| compound | symmetry | case | functional | remark | eQV_zz/h for ⁶¹Ni [MHz] | EFG asymmetry parameter η |
|---|---|---|---|---|---|---|
| diamond cubic Si | Fd-3m | In on Si's site next to interstitial Ni, charge 0, spin 1/2, about Cs symmetry, nucleus: Ni with 5 Si at 2.27 to 2.37 Å and 1 In at 2.53 Å, part of the defect and with the most spin | HSE06 hybrid DFT | not checked against measurements | -20.4 | 0.20 |
| anatase titanium dioxide | - | nickel replacing titanium, charge +1, spin 1/2, about Cs symmetry, nucleus: Ni with 6 O at 1.84 to 1.88 Å, part of the defect, 1.84 Å from the atom with the most spin | HSE06 hybrid DFT | not checked against measurements; a lower, rearranged state exists | -11.3 | 0.15 |